Simulation summary

r2SCAN meta-GGA run on RuIn2 (Fddd) (remark: without LO-TO splitting) finished: maximum zone-center phonon frequency (no LO-TO splitting) = 225 cm^-1
r2SCAN+rVV10 run on tungsten(III) fluoride (C2/m), (001) biaxial strain, ε = +2.4% finished: frequency of the lowest Γ-point optical mode (negative values denote imaginary frequencies) = 180.3 cm^-1
DFT (PBEsol) run on CaZnO2 (P4/mmm) finished: average volume per atom = 11.7 Å³/atom
r2SCAN meta-GGA run on MgCu2Al3 (P4/mmm) finished: average volume per atom = 14.8 Å³/atom